Calculated properties

We ran rev-vdW-DF2 on solid C22H49N3Si3 (SMILES C[Si](C)(C)N(C(=NC1CCCCC1)N([Si](C)(C)C)[Si](C)(C)C)C1CCCCC1) (molecular crystal, space group P-1, 2 formula units per primitive cell) and found that its mean Si-N bond length is 1.782 Å, its mean Si-C bond length is 1.883 Å, its shortest intermolecular H-H contact is 2.16 Å, its shortest intermolecular C-H contact is 2.85 Å and its shortest intermolecular C-C contact is 3.61 Å.